Computed values

Crystal  Space group  Theory  Result
Fr2NaGaP2  Ibam  r2SCAN+rVV10 shifted to the HSE06 gap  n∞ 2.66; high-frequency relative permittivity 7.09; n at 589 nm 3.17; zero-frequency electronic birefringence Δn(0) 0.152; birefringence (λ = 589 nm) 0.233; lowest photon energy with direct absorption coefficient α_dir ≥ 1 μm⁻¹ 1.93 eV
CaFeCmHfO6  F-43m, no. 216  r2SCAN+U shifted to the HSE06 gap  n∞ 2.12; high-frequency relative permittivity 4.48; n at 589 nm 2.17; Abbe number 28; lowest photon energy with direct absorption coefficient α_dir ≥ 1 μm⁻¹ 3.80 eV; theoretical offset of the absorption onset above the band gap 0.08 eV
neptunium niobium oxide (NpNb2O8)  C2/m, no. 12  r2SCAN shifted to the HSE06 gap  n∞ 2.18; high-frequency relative permittivity 4.75; n at 589 nm 2.23; zero-frequency electronic birefringence Δn(0) 0.164; birefringence (λ = 589 nm) 0.165; Abbe number 33
zinc hafnium nitride (ZnHfN2)  P3m1, no. 156  r2SCAN shifted to the HSE06 gap  n∞ 2.61; high-frequency relative permittivity 6.80; n at 589 nm 2.73; zero-frequency electronic birefringence Δn(0) 0.159; birefringence (λ = 589 nm) 0.187; Abbe number 17